hydroxylated hexagonal La2O3(0001), with 10.0 OH per nm², etch step *La + *OH + HCl(g) → *La-Cl + H2O(g) (HCl turning OH into H2O), 1.20 nm² cell / r2SCAN+rVV10 (remark: the surface has many forms, and lower ones may exist; the surface is metastable, as it has a lower form) / length of the new La-Cl bond in the product: 3.06 Å